Computed values

| Compound | Symmetry | Case | Functional | Remark | E_f [eV] |
|---|---|---|---|---|---|
| hexagonal FeGe | P6/mmm | neutral C interstitial, 36-atom cell, Ge-rich | PBE | doubtful | 2.50 |
| ordered Al0.75In0.25 | I4/mmm, tetragonal | neutral In-on-Al antisite (site 1 of 2), 36-atom cell, In-rich growth conditions | r2SCAN | doubtful: it includes the strain energy of another functional's geometry | 0.27 |
| HfSTe | P3m1, trigonal | neutral Te monovacancy (site 1 of 4), 36-atom cell, μi = μi(pure element) | MACE-MPA-0 (machine-learned potential) | doubtful: it includes the strain energy of another functional's geometry | 2.03 |
| Al5InN6 | Cm, monoclinic | neutral Al monovacancy (site 5 of 5), 36-atom cell, μi = μi(pure element) | SevenNet-l3i5 (machine-learned potential) | - | 9.23 |
| Ba2CuO2Se | P4/mmm | neutral Cu vacancy, 24-atom cell, from the pure elements | PET-OMat-S (machine-learned potential) | - | 0.61 |
| Sc2Te3 (scandium(III) telluride) | R-3m, rhombohedral | neutral Sc monovacancy, 35-atom cell, Te-rich growth conditions | PBE+D3(BJ) | - | 1.44 |
| ordered Zr0.5Ti0.5Se2 | P2/m, monoclinic | neutral Zr self-interstitial, in-plane strain: +2.4% biaxial, plane: (100), cell size: 24 atoms, μi = μi(pure element) | PBE+D3(BJ) | - | -2.07 |
| Hf2O8TiZr | I-4, tetragonal | neutral Zr-on-Hf antisite (4-fold site), 24-atom cell, μi = μi(pure element) | revTPSS | doubtful: it includes the strain energy of another functional's geometry | 0.26 |